Calculated properties

Calculations on the neutral point defect V_Pd (site 2 of 4) in Pd₃Bi (Pmma) (32-atom cell, Bi-rich) with hybrid DFT (HSE06) (remark: doubtful: it includes the strain energy of another functional's geometry) yield a formation enthalpy of 0.12 eV. With hybrid DFT (HSE06), we obtain for the Ca₂RhF₈(100) surface (C2/m) (9.0 Å film) an ionisation energy of 7.23 eV.